Calculated properties

With vdW-DF-cx, we obtain for Nb substituting for W (site 2 of 2) in TaW3Si8 [P4/mmm] (1 in 6) (remark: doubtful: it includes the strain energy of another functional's geometry) a substitution energy of -0.46 eV.

With PET-OMAD-S (machine-learned potential), we obtain for As substituting for Ge (site 3 of 7) in Ge7Si [R3m] (1 in 28) a substitution energy of 0.39 eV.

Calculations on Bi substituting for Nb in Nb2CN [R-3m] (1 in 14) with MACE-MPA-0 (machine-learned potential) yield a substitution energy of 5.39 eV.

Calculations on a substitutional Mo atom in Ta [Im-3m, #229] (1 in 32) with PBE (remark: doubtful: it includes the strain energy of another functional's geometry) yield a substitution energy of -0.35 eV.